DFT results

At the r²SCAN-D4/SMD//B3LYP-D4 level, the aqueous cleavage of the Si-O bond of Si(OH)3-OSi(OSiH3)3 (a cluster model of SiO2) by H3PO4 (3 further explicit waters, etchant at 1 mol/L, associative path) (remark: this method missed its lab check) shows a G_rel of the reactant complex (RC) at 25 °C, with the infinitely separated reactants set to zero of 9.2 kJ/mol, a ΔG_TS1 relative to the sum of the isolated reactants (Si–O bond making, T = 25 °C) of 48.6 kJ/mol, a free energy of intermediate 1 (adduct) at 25 °C with respect to the separated reactants of 46.1 kJ/mol, a ΔG of TS2 vs. separated reactants (H transfer, 25 °C) of 55.6 kJ/mol, a Gibbs energy ΔG of the 2nd intermediate (addition complex) relative to the infinitely separated reactants at 25 °C of 62.6 kJ/mol and a free energy at 25 °C of the third activated complex (cleavage of the Si-O bond) with the separated reactants taken as zero of 66.4 kJ/mol.
At the LC-ωPBE-D3(BJ)/SMD//B3LYP-D4 level, the aqueous reaction of the HF2⁻ ion with NbO(OH)2-NHNbO(OH)2 (a model cluster for the oxidised surface of niobium nitride) that breaks the Nb–N bond (3 additional explicit waters, etchant concentration 1 mol/L, via initial coordination of the entering group to the metal) (remark: this method missed its lab check; includes the metal's uptake of water; the metal may hold too few waters; forms with a further bridge, which can be much lower, were left out) shows a G_rel of the reactant complex (RC) at 25 °C, with the infinitely separated reactants set to zero of -80.7 kJ/mol, a ΔG_TS1 relative to the sum of the isolated reactants (Nb–F bond making, T = 25 °C) of -62.1 kJ/mol, a relative Gibbs energy ΔG of INT2 (bond uncleaved, incoming non-water group bound to the metal, 25 °C, separated reactants as zero) of -133.1 kJ/mol and a G(product complex) − G(separated reactants) at 25 °C of -181.7 kJ/mol.